According to PBEsol at r2SCAN's lattice, Si replacing Al (Si(Al)) in rhombohedral perovskite LaAlO₃ (charge +1, S6 symmetry) has an interatomic distance d_Si–O from the defect Si, averaged over 6 adjacent O atoms of 1.818 angstrom.